Computed values

| crystal | symmetry | case | functional | E(ε) − E(0) [meV per atom] | average in-plane stress (tensile positive) [GPa] |
|---|---|---|---|---|---|
| In4Ga2AlAs7 | C2 | +1.6% biaxial strain in the (001) plane | vdW-DF3-opt1 | 3.807 | 1.563 |